DFT results

| crystal | system | functional | remark | binding energy of the Mo 3d5/2 photoemission line (zero at the Fermi level, calibrated using one measured line) [eV] | Mo 3d5/2 core-level shift with respect to the substrate line [eV] | Mo 3d5/2 BE shift from the substrate line (initial-state part only) [eV] | screening component of the substrate-referenced molybdenum 3d5/2 binding-energy shift [eV] |
|---|---|---|---|---|---|---|---|
| clean Mo(110) | surface Mo atom (bonded to 10 Mo, and to 2 C and N of the adsorbate; level with the adsorbate-free surface's top heavy atom) beside intact adsorbed imidazole, coverage 0.89 per nm² | r²SCAN ΔSCF on r²SCAN+rVV10 geometries | its lab check passed, but had no case like this | 227.65 | -0.25 | -0.25 | 0.00 |